Computed values

According to r2SCAN, hcp Ru(10-10) with 7.6 H atoms per nm², deposited at random and annealed (mean of 2 samples, cut with its top layer 0.78 Å above the next, 92 Å² surface cell) (remark: not checked against measurements; the samples are probably one ordered structure) has a share of surface-reflected electrons that conserve k∥ of 0.81 and a R_inter (fraction of electrons reflected into another band) of 0.58.
According to r2SCAN, bcc Mo(211) with a single Ta adatom per supercell (in-plane cell area 146 Å²) (remark: not checked against measurements) has a share of surface-reflected electrons that conserve k∥ of 0.62 and a R_inter (fraction of electrons reflected into another band) of 0.33.
At the r2SCAN level, face-centred cubic iridium (100) surface carrying one fluorine adatom per surface cell (in-plane cell area 118 Å²) (remark: not checked against measurements) shows a share of surface-reflected electrons that conserve k∥ of 0.87 and a R_inter (fraction of electrons reflected into another band) of 0.20.
According to r2SCAN, the aluminum-terminated CsCl-type NiAl(111) surface after adsorption of one chlorine atom per cell (in-plane cell area 128 Å²) (remark: not checked against measurements) has a share of surface-reflected electrons that conserve k∥ of 0.90 and a R_inter (fraction of electrons reflected into another band) of 0.10.